Computed values

Al3MnTi4 (P4/mmm), (201) facet by r²SCAN → surface energy σ 1.7 J/m^2
lithium iron(III) diphosphate (Aem2), (010) facet by r2SCAN+U (remark: may be polar) → surface energy σ 1.5 J/m^2
In2FeCu3Te6 (P-4m2), (102) facet by r2SCAN+rVV10 (remark: may be polar) → surface energy σ 0.5 J/m^2
Cs2SiSb2 (Ibam), (130) facet by r²SCAN → surface energy σ 0.1 J/m^2
barium dichloride (R-3m), (0001) facet by r2SCAN+rVV10 → surface energy σ 0.2 J/m^2
cesium dibromoiodate(I) (Pnma), (012) facet by r2SCAN+rVV10 → surface energy σ 0.2 J/m^2
tellurium disulfide (C2), (100) facet by r2SCAN+rVV10 → surface energy σ 0.2 J/m^2
Pd4Co2P (P4/mmm), (113) facet by r²SCAN → surface energy σ 1.5 J/m^2